DFT results

With HSE, we obtain for the (100) surface of orthorhombic Cu2ZnAl2 (Pmmn, No. 59) (4.1 Å thick film) (remark: doubtful: it includes the strain energy of another functional's geometry) a surface energy of 1.20 J/m2.
With MACE-MPA-0 (machine-learned potential), we obtain for rhombohedral CaCu3SiGe3O12 (R-3, No. 148) a volume of 9.6 Å³/atom.